crystal  case  theory  remark  result
CH3CH2CH3(ads) on CoSi2(111) with Si termination  -  RPBE//rev-vdW-DF2  the same calculation in rev-vdW-DF2 missed its lab check  binding energy to the surface (negative if bound) 0.15 eV; energy of formation from CH4(g) and H2(g) 1.75 eV
O2 adsorbed on amorphous Si2N2O with 1.7 NH2, 3.4 OH and 3.4 NH per nm²  coverage 0.85 per nm², intact  RPBE-D3//r²SCAN+rVV10  not checked against measurements; one small patch, and a learned potential made the glass; the surface is metastable, as it has a lower form; at best metastable, as a reacted form is lower in r2SCAN+rVV10  ΔE_ads (negative means binding) -0.13 eV
hydroxylated anatase TiO2(001) (4.7 terminal OH per nm²) with adsorbed PCl3  associative (non-dissociative) adsorption at 0.78 nm⁻²  HSE06-D3//r²SCAN+rVV10  not checked against measurements; the real surface's reconstruction is left out  ΔE_ads (negative means binding) -0.67 eV
ZrCp(NMe2)3 adsorbed on TiN(111), with a full layer of NH in the places of the next N  associative (non-dissociative) adsorption at 0.68 nm⁻²  r²SCAN+rVV10  not checked against measurements; an idealized termination  ΔE_ads (negative means binding) -0.89 eV